We ran r²SCAN+U on triclinic Cr2GeO5 [P-1, no. 2] and found that its calculated density is 5.05 g cm⁻³ and its formation energy ΔEcp relative to the most competing phases is 1 meV per atom. When cubic Sr8ScHfV6O24 [Pm-3m, no. 221] is calculated with r2SCAN, the magnetization M is 0.12 μ_B/atom.